Simulation summary

Crystal, Symmetry, Case, Theory, Result
Ta2Nb10SnC4P7, P-6m2, partner: Cu(111), r2SCAN, work of adhesion to Cu(111) by r2SCAN 3.76 J/m²; wetting ratio with Cu(111) by r2SCAN 1.20
W2Ti3B4, Immm, partner: Cu(111), r2SCAN, work of adhesion to Cu(111) by r2SCAN 3.35 J/m²
Ni2Re7Ti9, P-31m, partner: Cu(111), r2SCAN, work of adhesion to Cu(111) by r2SCAN 3.06 J/m²; wetting ratio with Cu(111) by r2SCAN 0.97
OsRe5Ti14ScB18, Amm2, -, r2SCAN, work of adhesion to Cu(111) by r2SCAN 3.58 J/m²; wetting ratio with Cu(111) by r2SCAN 1.14
ZrTa2GaC2, P63/mmc, partner: Cu(111), r2SCAN, work of adhesion to Cu(111) by r2SCAN 3.91 J/m²
Ta5C4N, I4/m, partner: Cu(111), r2SCAN, work of adhesion to Cu(111) by r2SCAN 1.82 J/m²; wetting ratio with Cu(111) by r2SCAN 0.58; energy of the interface with Cu(111) by r2SCAN 1.39 J/m²
OsWTi5B6, C2/m, partner: Cu(111), r2SCAN, work of adhesion to Cu(111) by r2SCAN 3.10 J/m²; wetting ratio with Cu(111) by r2SCAN 0.99
AlTa6C6O2, P-4m2, partner: Cu(111), r2SCAN, work of adhesion to Cu(111) by r2SCAN 1.89 J/m²
CoNi, Pmma, partner: Cu(111), r2SCAN, work of adhesion to Cu(111) by r2SCAN 3.49 J/m²; wetting ratio with Cu(111) by r2SCAN 1.11; energy of the interface with Cu(111) by r2SCAN 0.38 J/m²